Relaxed structures from a DFT study of the aqueous cleavage of the Si-Cl bond of Si(OSiH3)(OH)2-Cl (a cluster model of SiO2 with leftover Cl) by acid hydrolysis with H3O⁺; 3 further explicit waters

They can include metastable forms and fragments. Learned potentials proposed many of the starting structures.

The reactants' complex (1 Cl, 14 H, 7 O and 2 Si atoms, charge +1, singlet), relaxed in B3LYP-D4 in a continuum of water:
24
pbc="F F F"
O -0.379 -1.283 -0.971
Si -0.293 0.014 -0.038
O -1.201 1.174 -0.81
O 1.156 0.654 0.173
Si 2.426 1.229 1.07
Cl -1.138 -0.354 1.807
O 0.29 -3.637 0.03
O -0.746 3.581 -0.645
O 2.254 -2.358 1.65
O -3.268 0.759 -2.067
H -0.147 -2.193 -0.626
H -0.988 2.236 -0.73
H 3.668 0.61 0.562
H 2.474 2.698 0.895
H 2.212 0.891 2.495
H 0.641 -4.287 -0.601
H -0.426 -4.096 0.499
H -2.114 0.966 -1.359
H 0.123 3.803 -1.022
H -0.705 3.866 0.284
H 1.783 -1.98 2.407
H 1.563 -2.829 1.14
H -4.004 0.534 -1.472
H -3.18 0.001 -2.671
